Computed values

Hg2Cd2PbSe5 in P1
functional: AK13
theoretical max. energy gap near E_F: 1.361 eV
theoretical highest occupied to lowest unoccupied eigenvalue gap: 1.361 eV

CrCuO2 in C2/m
functional: DFT (r2SCAN)
theoretical max. energy gap near E_F: 1.863 eV
theoretical highest occupied to lowest unoccupied eigenvalue gap: 1.863 eV
lab value: CrCuO2 (R-3m): band gap = 3.2 eV

TiAl2MgO6 in R3
functional: optB86b-vdW
theoretical max. energy gap near E_F: 3.497 eV
theoretical highest occupied to lowest unoccupied eigenvalue gap: 3.497 eV

ZnHg3Se4 in I-42m
functional: mTASK
theoretical max. energy gap near E_F: 0.430 eV
theoretical highest occupied to lowest unoccupied eigenvalue gap: 0.430 eV

InBi3Te6 in Cm, Zr replacing Bi (site 3 of 3), 1 in 9
functional: HSE06+D3(BJ)
theoretical max. energy gap near E_F: 0.548 eV
theoretical highest occupied to lowest unoccupied eigenvalue gap: 0.000 eV

tetragonal GaAgS2, Bi replacing Ag, 1 in 8
functional: DD-r2SCANH
theoretical max. energy gap near E_F: 1.328 eV
theoretical highest occupied to lowest unoccupied eigenvalue gap: 0.908 eV
lab value: undoped GaAgS2 (I-42d): band gap = 2.6 eV

Ga6P5As in P31m, Sn replacing P (site 2 of 2), 1 in 15
functional: r2SCAN+D3(BJ)-ATM
theoretical max. energy gap near E_F: 1.140 eV
theoretical highest occupied to lowest unoccupied eigenvalue gap: 0.000 eV

Al2BiLaO6 in R3, neutral Bi-on-Al antisite (site 2 of 2), 40-atom cell
functional: r2SCAN+D3(BJ)-ATM
theoretical max. energy gap near E_F: 2.051 eV
theoretical highest occupied to lowest unoccupied eigenvalue gap: 2.051 eV

Al4SrO7 in C2/c, Ni replacing Al (site 1 of 2), 1 in 8
functional: DFT (PBEsol)
remark: doubtful
theoretical max. energy gap near E_F: 1.653 eV
lab value: Al4SrO7 (C2/c): optical gap = 5.11 eV (powder, doped with 15% Dy3+, combustion synthesis, UV absorption)

IrLiNa2Cl6 in R3, Cd replacing Na (site 1 of 2), 1 in 8
functional: hybrid DFT (HSE06)
theoretical max. energy gap near E_F: 2.002 eV
theoretical highest occupied to lowest unoccupied eigenvalue gap: 1.103 eV
M_tot per cell: 1 μ_B
largest atomic spin magnetic moment: 0.434 μ_B

MoO2Cl2 in Cc
functional: hybrid DFT (HSE06)
theoretical max. energy gap near E_F: 3.097 eV
theoretical highest occupied to lowest unoccupied eigenvalue gap: 3.097 eV

NbLiO2 in P63/mmc, Re replacing Li, 1 in 8
functional: WC
theoretical max. energy gap near E_F: 0.459 eV
theoretical highest occupied to lowest unoccupied eigenvalue gap: 0.459 eV